[PBEsol] ZnIn5 [R32]: density of states within about 0.2 eV of the Fermi energy = 0.448 states/eV per atom
[optB88-vdW] GeSi11 [Pmm2]: polycrystalline longitudinal sound velocity = 8.168 km/s, aggregate shear-wave velocity VS = 4.990 km/s, elastic Debye temperature θD = 597.9 K
[MACE-MPA-0 (machine-learned potential)] Ti4VCN4 [R3m]: lowest ω_opt(Γ) (< 0 if imaginary) = 113.7 cm⁻¹
[r2SCAN] Ir4CoCu4Al7 [Cmm2]: density of states within about 0.4 eV of the Fermi energy = 0.229 states/eV per atom, spin polarisation in the vicinity of the Fermi level = -24.41 %, maximum local spin moment = 2.248 Bohr magnetons
[PBEsol] O3-NaCoO2 [R-3m], +3% uniaxial strain along [1-100]: lowest ω_opt(Γ) (< 0 if imaginary) = 193.1 cm⁻¹
[HSE06] Ge3S5Se [P3m1]: calculated minimum direct band gap = 1.226 eV
[PET-MAD-S 1.6 (machine-learned potential)] ZrRuSi [P-62m], +2% biaxial strain in the (11-20) plane: E(ε) − E(0) = 12.70 meV per atom, ⟨σ∥⟩ (tension positive) = 6.183 GPa
[PBEsol+D3] ZnGeCl6 [R-3]: hole effective mass (harmonic mean over directions) = 0.887 m_0